Sr2YBiSe5 (C2/m) / DFT (r2SCAN) / volumetric mass density: 5.09 g/cm³ / decomposition energy (negative if stable): 15 meV per atom / atomization energy per atom: 4.30 eV atom⁻¹
La2PdSiO6 (Pnma) / DFT (r2SCAN) / magnetic moment per atom: 0.00 μ_B/atom